DFT results

When SrCO3 in Cmcm is calculated with a fit to the RPA's screening (on r2SCAN's bands), the inverse range of the screening is 1.33 Å⁻¹.
We ran r2SCAN+U on monoclinic TiSi<sub>2</sub>O<sub>5</sub> in C2/m and found that its net magnetic moment is 0.00 μB/atom.
We ran DFT (r2SCAN) on a (21-30) slab of hexagonal Pr<sub>3</sub>Lu<sub>3</sub>CrSbTe in P-6 and found that its surface energy is 0.94 J/m2.
When BaZrSe3 in Pnma is calculated with r2SCAN+rVV10, the bulk modulus is 50 GPa.